Simulation summary

| crystal | space group | system | theory | remark | result |
|---|---|---|---|---|---|
| neutral Fe atom interacting with a neutral Xe atom in vacuum | - | lowest-energy electronic solution found, classical scattering integral over the repulsive part of the pair potential, Fe impact on Xe at rest, energy as E_lab | scalar-relativistic r2SCAN | not checked against measurements | nuclear stopping cross-section εn at an incident energy of 143 eV 269 eV Å²; nuclear stopping cross-section εn at an incident energy of 428 eV 502 eV Å²; nuclear stopping cross-section εn at an incident energy of 1425 eV 904 eV Å²; nuclear stopping cross-section εn at an incident energy of 4276 eV 1430 eV Å² |
| gaseous MoO2(acac)2 | - | 10 Pa in 100 Pa of N2, acac: acetylacetonate | unimolecular rate theory on ωB97M(2)//PBE0-D3(BJ) | the same calculation in ωB97M-V missed its lab check on main-group rates | log10 of the total unimolecular decomposition rate constant in s⁻¹ at 100 °C, one-step channels -13.6; log10 of the total unimolecular decomposition rate constant in s⁻¹ at 200 °C, one-step channels -8.1; log10 of the total unimolecular decomposition rate constant in s⁻¹ at 300 °C, one-step channels -4.5; log10 of the total unimolecular decomposition rate constant in s⁻¹ at 400 °C, one-step channels -2.0; temperature at which the total single-step unimolecular decomposition rate constant reaches 0.01 s⁻¹ 400 °C |
| the N-terminated rock-salt TaN(111) / fcc Cu(111) junction | - | listed from the bottom up, matched at 9:13 surface cells, strained by up to 1.2%, each crystal's close-packed rows turned from the last one's by 14° | r²SCAN | this method missed its lab check; an idealized interface | Wad (Cu on TaN) 1.00 J m⁻² |
| gaseous MoOS2 | - | name: oxodisulfidomolybdenum | ωB97M-V without VV10//ωB97X-D3(BJ) | not checked against measurements | isotropic static electronic polarizability 13.0 Å^3 |
| the gas-phase dissociation SnCl3(O2CH) → SnCl3 + O2CH | - | - | ωB97M-V//ωB97X-D3(BJ) | not checked against measurements | bond cleavage energy at 0 K 3.65 eV |
| gaseous MoFCl3 | - | name: trichlorofluoromolybdenum | ωB97X-D3(BJ) | - | q_Hirshfeld(Mo) 0.71 e; q_Hirshfeld(F) -0.23 e; net charge on each Cl atom from Hirshfeld population analysis -0.16 e; Hirshfeld spin population on the Mo atom 1.54; Hirshfeld spin population on the F atom 0.08; Hirshfeld spin population on each Cl atom 0.13 |
| elementary step CCCC_ad → 2 C2_ad on Si-terminated NiSi2(111) | - | - | RPBE//rev-vdW-DF2 | not checked against measurements; the surface itself rearranges | reaction energy with each species adsorbed separately 0.26 eV |
| CH2CHCC adsorbate on Mo(111) | - | - | rev-vdW-DF2 | - | shortest C–Mo bond length between adsorbate and surface 2.11 Å; maximum C-C bond length within the adsorbate 1.47 Å; maximum C-H bond length within the adsorbate 1.12 Å |
| β-phase Si3N4(0001) with surface group densities of 6.0 nm⁻² (NH2) and 6.0 nm⁻² (NH) | - | reaction N-H* + SiMe3Cl → N-SiMe2Cl* + CH4 (first ligand exchange), 1.50 nm² simulation cell | RPBE//r2SCAN+rVV10 | r2SCAN+rVV10 missed its lab check on barriers; a higher saddle may lie on the way | energy barrier measured from the adsorbed state 2.85 eV; relative energy of the transition state (zero = separated reactants) 3.02 eV; activation energy of the reverse reaction starting from the adsorbed products 3.29 eV; max(Ej − Ei) over all states i and later states j of the reaction path, including the desorbed state 3.02 eV |
| amorphous Al2O3 surface with an OH density of 7.2 nm⁻² | - | HfI4 adsorbed, 1.11 nm² periodic slab model | transition-state theory on HSE06-D3(BJ)//r2SCAN+rVV10 | not checked against measurements; includes a surface proton's move; one patch of a glass that a learned potential made; the slab has a lower form | Arrhenius activation energy for molecular desorption (250 °C) 2.80 eV; log10 of the rate coefficient for molecular desorption in s⁻¹ at 150 °C -14.6; log10 of the rate coefficient for molecular desorption in s⁻¹ at 250 °C -8.2; log10 of the rate coefficient for molecular desorption in s⁻¹ at 350 °C -3.8; log10 of the rate coefficient for molecular desorption in s⁻¹ at 450 °C -0.7 |
| amorphous In-Ga-Zn-O (In:Ga:Zn = 2:1:2) | - | In atom (bonded to 6 O; 3.49 Å from the defect) at an O vacancy holding one H (charge -1; as H on metal; the missing O was bonded to 1 In, 1 Ga and 2 Zn; nearest metals Ga at 1.5 Å, In at 1.9 Å, Zn at 2.2 Å, In at 3.0 Å and In at 3.6 Å) | LAK on r2SCAN geometries | such values missed their lab check, which had only other elements; a learned potential made the glass; metals trap two of the electrons, and in HSE06 such forms are almost never as stable as charge +1 | nuclear quadrupole interaction constant C_Q(¹¹⁵In) 242 MHz |
| the gas-phase reaction GeMe3(NEt2) → GeMe2(NEt2) + Me | - | - | a collision-limit estimate on r2SCAN-D4//PBE0-D3(BJ) | not checked against measurements | maximum possible log10 k∞ at 200 °C, k∞ in s⁻¹ -13.4; maximum possible log10 k∞ at 300 °C, k∞ in s⁻¹ -7.9; maximum possible log10 k∞ at 400 °C, k∞ in s⁻¹ -4.0 |
| cubic diamond (C) | - | Al interstitial, charge state +2, 1 unpaired electron, free-carrier scattering neglected, defect concentration 1 × 10²⁰ cm⁻³ | HSE06 (partly with r2SCAN force constants) + T-matrix and Boltzmann transport | the same calculation in r2SCAN missed its lab check on dopants that give free carriers; leaves out scattering by the defect's spin or reorientation; from a small supercell, whose images affect the defect strongly | avg. phonon-defect scattering rate (ΔIFC only, f = 4 THz) 0.50 ns⁻¹; avg. phonon-defect scattering rate (ΔIFC only, f = 6 THz) 2.9 ns⁻¹; avg. phonon-defect scattering rate (ΔIFC only, f = 8 THz) 11 ns⁻¹; avg. phonon-defect scattering rate (ΔIFC only, f = 12 THz) 78 ns⁻¹; avg. phonon-defect scattering rate (ΔIFC only, f = 16 THz) 190 ns⁻¹; avg. phonon-defect scattering rate (ΔIFC only, f = 24 THz) 220 ns⁻¹ |
| interstitial O in amorphous InGaZnO4 (cooling rate of 3 × 10¹² K/s) | - | at a site where it rests at charge 0 as a peroxide ion, with O bonded to Ga at 1.89 Å, In at 2.19 Å, and O bonded to Zn at 1.96 Å, In at 2.25 Å, Ga at 2.33 Å | r²SCAN | a learned potential made the glass; not checked against measurements, and a related check on crystals missed; a single hole may be bound too weakly; one site in one model | U_eff -0.33 eV |
| rhombohedral BaTiO3 | R3m | C interstitial | DD-RSH-CAM | a lower state may be missing; this method missed its lab check | max. stable charge state q 4 e; lowest charge state that is stable -2 e |
| complexation reaction [ZrCl4(H2O)2] + Cl⁻ ⇌ [ZrCl5(H2O)]⁻ + H2O in aqueous solution | - | - | PBE0-D3(BJ)/SMD//B3LYP-D4 with 12 explicit outer waters | the same calculation in ωB97M-V/SMD missed its lab check; the method's mean absolute error on like measurements is 2.2 log units | decadic logarithm of the complexation constant at 25 °C -0.8 |